gas-phase SiH2(CH3)(N(CH3)2) + H2 ⟶ SiH3N(CH3)2 + CH4; PBE0-D3(BJ)//ωB97X-D3(BJ) (remark: the same calculation in ωB97M-V missed its lab check on activation energies); activation enthalpy at 298 K relative to the separated reactants on the singlet surface: 251.3 kJ/mol
clean (010)-oriented NiSi surface (Pnma convention, b shorter than a and c), C atom (bonded to 3 H and N; one of 8 alike) of intact adsorbed Hf(NMe2)4, coverage 0.44 per nm²; r2SCAN ΔSCF on r2SCAN+rVV10 geometries (remark: not checked against measurements; the thin slab distorts; the surface is metastable, as it has a lower form; partly dissociated, with a bond stretched by over 18%; a charge-transfer final state, so the main line may lie higher); core-level C 1s binding-energy shift (relative to C bonded to 3 H and N in gaseous Hf(NMe2)4, a mean over 8 such atoms, after adding the adsorbate-free surface's work function): -0.17 eV; final-state (screening) part of the C 1s shift (relative to C bonded to 3 H and N in gaseous Hf(NMe2)4, a mean over 8 such atoms, after adding the adsorbate-free surface's work function): -1.50 eV